DFT results

Task: estimate the r2SCAN+rVV10 result for the reaction Hf* + 4 F* + 2 Si(CH3)3(OCH3)(g) → Hf vacancy + HfF2(OCH3)2(g) + 2 SiF(CH3)3(g) at a top Hf atom (originally bonded to 6 F) on HfF4 (-111) surface (periodic surface cell, 1.78 nm² in area) (remark: this method missed its lab check on which materials etch).
Answer: total reaction energy per atom removed 2.67 eV